First-principles data

* Mg<sub>5</sub>AgZn<sub>2</sub> (I4/mcm): r2SCAN meta-GGA average QTAIM charge of Mg 1.42 e, average QTAIM charge of Ag -2.96 e, average QTAIM charge of Zn -2.07 e
* CaIrGa<sub>4</sub> (Pmma): r2SCAN meta-GGA average QTAIM charge of Ca 1.37 e, average QTAIM charge of Ir -1.52 e, average QTAIM charge of Ga 0.04 e
* Sr<sub>8</sub>Rh<sub>2</sub>N (C2/m): r2SCAN+rVV10 average QTAIM charge of Sr 0.86 e, average QTAIM charge of Rh -2.44 e, average QTAIM charge of N -2.02 e
* V<sub>7</sub>Ni (I4/mmm): r2SCAN meta-GGA average QTAIM charge of V 0.19 e, average QTAIM charge of Ni -1.31 e
* AgInSnS<sub>4</sub> (Imma): r2SCAN meta-GGA average QTAIM charge of Ag 0.47 e, average QTAIM charge of In 1.45 e, average QTAIM charge of Sn 1.68 e, average QTAIM charge of S -0.90 e
* Mg<sub>2</sub>Au<sub>2</sub>Al<sub>3</sub> (C2/m): r2SCAN meta-GGA average QTAIM charge of Mg 1.59 e, average QTAIM charge of Au -3.30 e, average QTAIM charge of Al 1.14 e
* Ag<sub>2</sub>Zn<sub>3</sub>Ga (P-1): r2SCAN meta-GGA average QTAIM charge of Ag -0.26 e, average QTAIM charge of Zn 0.16 e, average QTAIM charge of Ga 0.05 e
* Ag5AuZn4 (C2/m): r2SCAN meta-GGA average QTAIM charge of Ag -0.05 e, average QTAIM charge of Au -0.61 e, average QTAIM charge of Zn 0.22 e
* MnIr2 (Cm): r2SCAN meta-GGA average QTAIM charge of Mn 0.85 e, average QTAIM charge of Ir -0.42 e
* SrSe<sub>3</sub> (P2<sub>1</sub>): r2SCAN+rVV10 average QTAIM charge of Sr 1.50 e, average QTAIM charge of Se -0.50 e
* Ca<sub>2</sub>Ru<sub>2</sub>As<sub>2</sub>N (C2/m): r2SCAN meta-GGA average QTAIM charge of Ca 1.42 e, average QTAIM charge of Ru 0.01 e, average QTAIM charge of As -0.78 e, average QTAIM charge of N -1.31 e
* CuSn<sub>4</sub>S<sub>8</sub> (F-43m): r2SCAN meta-GGA average QTAIM charge of Cu 0.61 e, average QTAIM charge of Sn 1.58 e, average QTAIM charge of S -0.87 e
* Rb<sub>2</sub>FeNpO<sub>6</sub> (Fm-3m): r2SCAN+U average QTAIM charge of Rb 0.84 e, average QTAIM charge of Fe 1.95 e, average QTAIM charge of Np 2.90 e, average QTAIM charge of O -1.09 e
* NiMn<sub>5</sub>(PO<sub>4</sub>)<sub>6</sub> (R3): r2SCAN+U average QTAIM charge of Ni 1.47 e, average QTAIM charge of Mn 1.94 e, average QTAIM charge of P 3.89 e, average QTAIM charge of O -1.44 e
* Y<sub>4</sub>Au<sub>2</sub>In<sub>5</sub> (P2/m): r2SCAN meta-GGA average QTAIM charge of Y 1.63 e, average QTAIM charge of Au -1.53 e, average QTAIM charge of In -0.69 e
* Ca<sub>4</sub>ScNb<sub>3</sub>N<sub>8</sub> (R-3m): r2SCAN meta-GGA average QTAIM charge of Ca 1.39 e, average QTAIM charge of Sc 1.87 e, average QTAIM charge of Nb 2.25 e, average QTAIM charge of N -1.77 e